DFT results

amorphous HfO2 with 6.7 OH per nm², surface O atom (bonded to 3 Hf; 3.8 Å below the adsorbate-free surface's top heavy atom) beside intact adsorbed MoOCl4, coverage 0.84 per nm² | PBEsol ΔSCF on r2SCAN+rVV10 geometries (remark: its lab check passed, but had no case like this; one small patch, and a learned potential made the glass; at best metastable, as a reacted form is lower; a bond of the surface opens) | O 1s XPS binding energy referred to the vacuum level of the surface before adsorption and calibrated to a single measured peak 534.62 eV | O 1s binding energy shift relative to the substrate peak 0.11 eV
N on O's site in amorphous In2O3, charge -1, as a nitride ion, with N bonded to In at 2.11 Å, In at 2.11 Å, In at 2.20 Å, In at 2.21 Å | r²SCAN (remark: a learned potential made the glass) | largest harmonic vibrational wavenumber with only the defect atoms free to move 657 cm⁻¹ | Bader charge on that N atom -1.51 e
unpassivated, adsorbate-free Ge(001) surface, 2×1, reaction PH3(g) → PH2* + H* (dissociative adsorption; PH2 goes to the Ga atom and H to the Ge atom) at the two atoms of one dimer (bare Ge and bare Ga), 2.56 nm² simulation cell | transition-state theory on r2SCAN+rVV10 (remark: this method missed its lab check on barriers) | log10 of the reaction rate per free site in s⁻¹ from the gas at 1 Torr and 300 °C 0.9 | log10 of the reaction rate per free site in s⁻¹ from the gas at 1 Torr and 400 °C 1.1 | log10 of the reaction rate per free site in s⁻¹ from the gas at 1 Torr and 500 °C 1.4
isolated Hf adatom on Co(0001) | RPBE (remark: the same calculation in r2SCAN+rVV10 missed its lab check on barriers) | minimum activation energy for surface diffusion by hopping 0.195 eV
polar o-phase of ZrO<sub>2</sub> (Pca2₁), stress-free, uniform polarization reversal with the polar and spacer layers swapping roles | r2SCAN+rVV10 | average anion displacement during polarization switching, measured against the cations 0.576 Å | effective charge of an anion over its travel -1.97 e
Lu<sub>2</sub>AlSi<sub>2</sub> (space group Immm), r2SCAN-optimized geometry with lattice parameters a < b < c | PBEsol | ρλ along the a axis at constant λ 16.7 ×10⁻¹⁶ Ω m² | ρλ along the b axis at constant λ 9.66 ×10⁻¹⁶ Ω m² | product of bulk resistivity and electron mean free path for current along c, with constant mean free path 25.6 ×10⁻¹⁶ Ω m² | resistivity-mean free path product ρλ in the constant-λ approximation (from the orientationally averaged conductivity) 14.8 ×10⁻¹⁶ Ω m²
silicon (100)-(2×1) with a single fluorine on each dimer atom, etch step (*Si)2(*SiF)Si• + F2(g) → (*Si)2(*SiF)SiF + F(g) (the dangling bond taking F from F2), in-plane supercell area: 1.18 nm2 | HSE06-D3(BJ)//r2SCAN+rVV10 with a ωB97M-V cluster correction (remark: r2SCAN+rVV10 missed its lab check on barriers; no saddle was found; other bonds change too; semilocal DFT tends to lower or remove radicals' barriers; the path was followed in a higher electronic state) | overall energy barrier, desorption included (largest energy rise from any state to any later state) 3.59 eV
TiSi (space group Pnma), interstitial N, most stable site, N next to 4 Ti and 2 Si, N taken from N2 gas | r2SCAN+rVV10 on rescaled r2SCAN geometries (remark: not checked against measurements) | solution energy without ZPE correction 0.41 eV | heat of solution with the ZPE correction calculated in r2SCAN 0.41 eV
adsorbed SiOH on Si-terminated tetragonal WSi<sub>2</sub>(112) | optB88-vdW//rev-vdW-DF2 (remark: the same calculation in rev-vdW-DF2 missed its lab check) | E<sub>f</sub> [H<sub>2</sub>O(g)/SiH<sub>4</sub>(g)/H<sub>2</sub>(g) reference] -0.84 eV
reaction Ru(chd)(CO)3* → Ru(cyclo[CH2CHCHCHCHCH])(CO)3* + H* on Ru(0001) precovered with 5.0 O per nm², 1.59 nm² cell, chd: 1,3-cyclohexadiene | harmonic transition-state theory on RPBE//rev-vdW-DF2 (remark: the barrier may be too high, as the path starts above the reactants' lowest state; may be too fast, as any rise to the separated fragments isn't counted) | log10 of the rate constant of the forward reaction in s⁻¹ at 200 °C 2.7 | log10 of the rate constant of the forward reaction in s⁻¹ at 300 °C 4.7 | log10 of the rate constant of the forward reaction in s⁻¹ at 400 °C 6.2 | common logarithm of the reaction probability per surface collision from the gas phase at 300 °C, layer blocking not included -14.2
aqueous reaction Si(OH)<sub>3</sub>-OH + HF<sub>2</sub>⁻ (Si–O bond scission), no further explicit waters, etchant at 1 mol/L, associative path | ωB97M-V/SMD//B3LYP-D4 (remark: this method missed its lab check; with so few waters the separated reactants lie too high, so the etchant seems too reactive) | Δ‡G at 25 °C (greatest increase from the reactants or any preceding local minimum) 35.0 kJ/mol | log10 of the per-bond transition state theory rate in s⁻¹ at 25 °C in 1 M etchant 6.7 | log10 k<sub>Eyring</sub> (second order, per bond, k in L mol⁻¹ s⁻¹, dilute limit, 25 °C) 7.9
4H-SiC (space group P6<sub>3</sub>mc), substitutional molybdenum impurity at the silicon site, polytype 4H, cubic (k) Si site, charge state +2, N<sub>def</sub> = 1E20 cm^-3, carrier scattering of phonons omitted | HSE06 (partly with r2SCAN force constants) + T-matrix and Boltzmann transport (remark: the same calculation in r2SCAN missed its lab check on dopants that give free carriers; the defect's scattering is probably a little low; from a small supercell, whose images affect the defect strongly) | mode-averaged phonon-defect scattering rate at 2 THz with only the interatomic force constants (IFCs) perturbed 0.22 ns⁻¹ | mode-averaged phonon-defect scattering rate at 3 THz with only the interatomic force constants (IFCs) perturbed 1.1 ns⁻¹ | mode-averaged phonon-defect scattering rate at 4 THz with only the interatomic force constants (IFCs) perturbed 3.5 ns⁻¹ | mode-averaged phonon-defect scattering rate at 6 THz with only the interatomic force constants (IFCs) perturbed 19 ns⁻¹ | mode-averaged phonon-defect scattering rate at 8 THz with only the interatomic force constants (IFCs) perturbed 70 ns⁻¹ | mode-averaged phonon-defect scattering rate at 12 THz with only the interatomic force constants (IFCs) perturbed 51 ns⁻¹
*C<sub>2</sub>H<sub>5</sub> + *O → *C<sub>2</sub>H<sub>4</sub> + *OH on Mo(110) | optB88-vdW//rev-vdW-DF2 (remark: the same calculation in rev-vdW-DF2 missed its lab check) | barrier height from the separately adsorbed reactants 1.31 eV
elementary step SiI<sub>3</sub>OC(CH<sub>3</sub>)(CHC(CH<sub>3</sub>)(O))* → acac* + SiI<sub>3</sub>* over the Ni/Si-terminated NiSi(111) slab, acac: acetylacetonate | optB88-vdW//rev-vdW-DF2 (remark: not checked against measurements; a lower, chelated state may have been missed) | ΔE of reaction with adsorbates at infinite separation -1.09 eV
gaseous AsOF⁺, doublet, cation of: fluorooxoarsenic | ωB97X-D3(BJ) | ZPVE 0.116 eV
GaN, interstitial tungsten, net magnetization 1 μB (q = +5), 0 μB (q = +4) | HSE06 (remark: an unsure charge correction) | ΔQ in the one-dimensional configuration coordinate diagram (+5/+4) 1.77 amu^½ Å | maximum atomic displacement between charge states +5 and +4 0.11 Å